third intermediate in the aqueous cleavage of the Si-O bond of Si(OH)3-OGa(OH)2(H2O) (a cluster model of a silicate of Ga) by HF with H3O⁺, 3 further explicit waters, etchant at 1 mol/L, its parts already together, associative path; at this point: adduct by B3LYP-D4/C-PCM → bond angle between the newly attached and departing groups 90 deg